- NdAu2Si2 (space group I4/mmm): r2SCAN meta-GGA wavelength (dip in reflectance) 550 nm, reflectance (dip in reflectance) 49 %
- Y2MgInC (space group #123): r2SCAN meta-GGA wavelength (dip in reflectance) 560 nm, reflectance (dip in reflectance) 40 %
- Hf6Sn2P (space group P-62m): r2SCAN meta-GGA wavelength (dip in reflectance) 400 nm, reflectance (dip in reflectance) 41 %
- CaScZrPt2 (space group #119): r2SCAN meta-GGA wavelength (dip in reflectance) 430 nm, reflectance (dip in reflectance) 32 %